DFT results

We ran r2SCAN ΔSCF on r2SCAN+rVV10 geometries on a surface Mo atom (bonded to 10 Mo, and to Cl and Sn of the adsorbate; 0.1 Å above the adsorbate-free surface's top heavy atom; one of 3 alike) beside reacted SnCl4 (split into Sn (on Mo) and 4 × Cl (on Mo)) on uncovered (110) face of molybdenum (surface coverage 0.89 nm⁻²) (remark: its lab check passed, but had no case like this; other products may be lower) and found that its Mo 3d5/2 core-electron binding energy (CEBE) from E$_F$ on a scale anchored to one measured line is 227.82 eV, its Mo 3d5/2 CLS relative to the substrate component is -0.07 eV, its initial-state Mo 3d5/2 chemical shift referenced to the substrate signal is 0.03 eV and its Mo 3d5/2 core-level shift from the substrate line (final-state part only) is -0.10 eV.